Calculated properties

A two-dimensional crystal of monoclinic Nb2RhS6 (space group C2/m, #12) (1 layer thick) was studied in r2SCAN+D3(BJ), where its formation enthalpy equals -0.95 eV atom⁻¹.
Within MS0, tetragonal Ca3Ag2 (space group P4/mbm, #127) (remark: doubtful: it includes the strain energy of another functional's geometry) is found to have a formation enthalpy of -0.30 eV atom⁻¹.
Within PBEsol, monoclinic RbAgS3 (space group C2/c, #15) is found to have a formation enthalpy of -0.43 eV atom⁻¹.
Within PET-OMat-S (machine-learned potential), monoclinic Ag2Al (space group C2/c, #15) is found to have a formation enthalpy of -0.08 eV atom⁻¹.
Within HSE06, tetragonal Hf2FeIn (space group P4/mmm, #123) (remark: doubtful: it includes the strain energy of another functional's geometry) is found to have a formation enthalpy of 0.04 eV atom⁻¹.
C40 niobium digermanide was studied in r2SCAN+SOC (remark: doubtful: it includes the strain energy of another functional's geometry), where its formation enthalpy equals -0.33 eV atom⁻¹. Experimentally, it has a formation enthalpy of -87.1 kJ/mol (hexagonal, 298 K, derived from disproportionation temperature and thermodynamic data).
cubic ordered RuPdSb0.25As0.75 (space group P-43m, #215) was studied in r2SCAN, where its formation enthalpy equals -0.18 eV atom⁻¹.
tetragonal SrCu2O2 (space group I4_1/amd, #141) was studied in PBEsol, where its formation enthalpy equals -1.37 eV atom⁻¹.
Within SevenNet-0 (machine-learned potential), Fe3GaAl (space group R-3m) is found to have a formation enthalpy of -0.23 eV atom⁻¹.
monoclinic Sr6Si2SO (space group C2/m, #12) was studied in vdW-DF, where its formation enthalpy equals -1.36 eV atom⁻¹.
orthorhombic VNbO4 (space group Pmma, #51) was studied in HSE06, where its formation enthalpy equals -2.67 eV atom⁻¹.
Ta2Nb3VGe4 (space group Amm2) was studied in PET-OMAD-S (machine-learned potential), where its formation enthalpy equals -0.43 eV atom⁻¹.
Within r2SCAN, monoclinic ordered Ga0.125Al0.875P0.5As0.5 (space group Cm, #8) is found to have a formation enthalpy of -0.66 eV atom⁻¹.
Within rVV10, trigonal HfZrVS6 (space group P312, #149) is found to have a formation enthalpy of -1.40 eV atom⁻¹.
triclinic KC2N5H4O6 (space group P1, #1) was studied in LDA (remark: doubtful: it includes the strain energy of another functional's geometry), where its formation enthalpy equals -0.79 eV atom⁻¹.
A sheet of Hf4TiSSe9 (space group Cm) (1 layer) was studied in LDA (remark: doubtful: it includes the strain energy of another functional's geometry), where its formation enthalpy equals -1.25 eV atom⁻¹.